DFT results

PBE+D3(BJ) run on Ga2CS (R3m, rhombohedral), (11-20)-oriented surface, 3.5 Å film (remark: doubtful: it includes the strain energy of another functional's geometry) finished: surface energy = 0.9 J/m2
DFT (PBEsol) run on NbAlN2 (R-3m, rhombohedral), (11-20)-oriented surface, 7.2 Å film finished: surface energy = 3.0 J/m2
vdW-DF-cx run on GaCa (Cmcm, orthorhombic), (100)-oriented surface, 5.9 Å film (remark: doubtful: it includes the strain energy of another functional's geometry) finished: surface energy = 1.0 J/m2
DFT (PBEsol) run on HfTiO4 (C2/m), (100) surface, 10.1 Å film finished: surface energy = 1.1 J/m2